DFT results

## reaction intermediate of NbBr5 + BCl3 → NbBr4Cl + BBrCl2 (ligand exchange, gas phase), in the singlet state, with the new bonds and those yet to be cleaved
ωB97X-D3(BJ) results
interatomic distance R(Nb-Br) for the bond cleaved during the reaction: 2.67 Å
Nb-Br Mayer bond order (bond broken by the reaction): 0.67
interatomic distance R(B-Cl) for the bond cleaved during the reaction: 1.92 Å
B-Cl Mayer bond order (bond broken by the reaction): 0.82
separation of the niobium and chlorine atoms between which the reaction forms a bond: 2.59 Å
Mayer bond order of the Nb–Cl bond formed in the reaction: 0.59